Simulation summary

formula & symmetry & system & theory & remark & electron affinity [eV] \\
\hline
trigonal InGaSe$_2$ & P3m1, #156 & two-dimensional structure, 2-layer stack & r2SCAN+D3(BJ) & - & 4.5 \\
orthorhombic GaAlS$_3$ & Pnma, #62 & (0 1 0) surface plane, slab thickness = 3.6 Å & HISS & - & 3.4 \\
ZnPS$_3$ & - & two-dimensional structure & HSE06 hybrid DFT & - & 2.9 \\
trigonal CsTlTe & P3m1, #156 & (11$\bar{2}$0) surface plane, slab thickness = 12.4 Å & r2SCAN+SOC & - & 2.6 \\
orthorhombic USeTe & Pnma, #62 & (1 1 0) surface plane, slab thickness = 3.7 Å & r2SCAN meta-GGA & - & 4.9 \\
orthorhombic BiAsSe & Pnma, #62 & (1 1 0) surface plane, slab thickness = 5.2 Å & r2SCAN meta-GGA & - & 3.2 \\
orthorhombic Pb$_2$SnS$_3$ & Imm2, #44 & (0 1 0) surface plane, slab thickness = 8.8 Å & TASK & - & 2.4 \\
calcium metagermanate perovskite & Pnma, #62 & (0 0 1) surface plane, slab thickness = 5.3 Å & HSE06 hybrid DFT & - & 2.1 \\
monoclinic Cd$_2$Mn$_3$O$_8$ & C2/m, #12 & (1 1 0) surface plane, slab thickness = 10.0 Å & DFT (PBEsol) & not the ground state & 4.8 \\
MgIn2Se4 & I-42m & (101) surface, 5.2 Å film & r2SCAN+SOC & - & 4.7 \\
MgY2HfO6 & P21/c & (010) surface, 11.3 Å film & HSE06 hybrid DFT & - & 2.1 \\
rhombohedral CdIn$_4$P$_4$Se & R3m, #160 & (11$\bar{2}$0) surface plane, slab thickness = 8.4 Å & HSE12 & - & 3.7 \\
Ga2Al3Sb5 & I-4m2 & (100) surface, 4.3 Å film & DFT-LDA & - & 4.0 \\
KTe & P63/mmc & (11-20) surface, 8.3 Å film & HSE12 & - & 2.6 \\
HfZrS4 & C2/m & sheet, 2 layers & r2SCAN+D3(BJ) & - & 5.2 \\
AgZn2BO4 & I-42m & (100) surface, 7.1 Å film & HSE06 hybrid DFT & - & 5.2 \\
CdO & I4/m & (100) surface, 9.0 Å film & r2SCAN meta-GGA & - & 4.6 \\
tetragonal calcium silicon nitride & I$\bar{4}$2d, #122 & (1 1 0) surface plane, slab thickness = 9.2 Å & MS1 & - & 1.3 \\
trigonal GaAlPAs & P3m1, #156 & (11$\bar{2}$0) surface plane, slab thickness = 5.9 Å & TASK & - & 4.1 \\
tetragonal ScGeTaO$_6$ & P4$_2$nm, #102 & (1 0 0) surface plane, slab thickness = 4.6 Å & HSE06 hybrid DFT & - & 3.6 \\
rhombohedral HgZn$_2$S$_2$Se & R3m, #160 & (11$\bar{2}$0) surface plane, slab thickness = 5.9 Å & r2SCAN meta-GGA & - & 4.0 \\
rhombohedral PbAt$_2$ & R$\bar{3}$m, #166 & two-dimensional structure, 1L nanosheet & HSE06 hybrid DFT & - & 3.7 \\
tetragonal LuAgTe$_2$ & P$\bar{4}$2$_1$m, #113 & (1 0 0) surface plane, slab thickness = 6.9 Å & DFT (PBEsol) & - & 4.2 \\
Rb2TeCl2Br4 & I4/m & (101) surface, 18.3 Å film & r2SCAN meta-GGA & - & 3.8 \\